Computed values

| Compound | Space group | Functional | Remark | Top optical phonon [cm-1] |
|---|---|---|---|---|
| SnHg2ZnTe4 | P-4m2 | r2SCAN | without LO-TO splitting | 168 |
| Pb3HgSe2Te2 | R3m | GFN1-xTB (tight binding) | without LO-TO splitting | 190 |